SnMg2Cd (F-43m) by DFT-PBEsol → cell volume per atom 23 Å³ per atom
9R Li (R-3m) by PET-MAD-S 1.6 (machine-learned potential) → C44 5.20 GPa, ν (Hill average) 0.295, longitudinal wave velocity of the polycrystalline aggregate 6.336 km/s, transverse acoustic velocity vT in polycrystalline form 3.418 km/s, Debye temperature from elastic constants 411.2 K; vs experimental value: Li (Im-3m): longitudinal speed of sound = 6000 m/s, or 6 km/s, transverse speed of sound = 2820 m/s (at 12 MHz); Li (bcc, Im-3m): Poisson's ratio = 0.359, Debye temperature = 344 K
Sn2Cu3Ag3 (Amm2) by PET-OMat-S (machine-learned potential) → lowest zone-center optical phonon frequency (negative if imaginary) 48.49 cm⁻¹
1T-SnSSe, P = 1 GPa by DFT (LDA) → cell volume per atom 22 Å³ per atom
Ti4CN3 (C2/m), uniaxially strained by +1.6% along [100] by DFT-PBEsol → d_max from Ti to its first coordination shell 2.139 Å, average Poisson strain -0.361 %
Al4PAs2Sb (Pmm2) by MACE-MPA-0 (machine-learned potential) → lowest zone-center optical phonon frequency (negative if imaginary) 70.69 cm⁻¹
WOSe (P-6m2), uniaxially strained by -4.5% along [0001] by rev-vdW-DF2 → strain-induced change in total energy 6.393 meV atom⁻¹, uniaxial stress (tension positive) -2.900 GPa
ordered RuGe0.25Si0.75 (R3) by PET-MAD-S 1.6+D3(BJ) (machine-learned potential) (remark: without LO-TO splitting) → top zone-centre optical mode 408 cm⁻¹
NiAs (P63/mmc), on the lattice of MnAs by DFT-PBE → average nearest-neighbor distance 2.524 Å, Ni-site bond length averaged over the 8 nearest neighbours 2.581 Å
alpha-quartz SiO2 (P3221), ε_biax = +2% in the (0001) plane by non-SCC DFTB (tight binding) → lowest zone-center optical phonon frequency (negative if imaginary) 96.50 cm⁻¹
W2MoO9 (P4/mmm) by MACE-MPA-0 (machine-learned potential) (remark: without LO-TO splitting) → top zone-centre optical mode 818 cm⁻¹
alpha-NaOH (Cmcm), P = 1.5 GPa by DFT-PBE → d_max from O to its first coordination shell 0.973 Å, dilatation ΔV/V -6.416 %